Simulation summary

At the r2SCAN level, C1 Ge1 Si10 (space group P3m1, no. 156) ((0001)-plane biaxial strain: -1%) shows an atomic volume of 18 Å3/atom. According to BEEF-vdW, ordered Ta0.5Nb0.5N (space group Amm2, no. 38) has an atomic volume of 11 Å3/atom.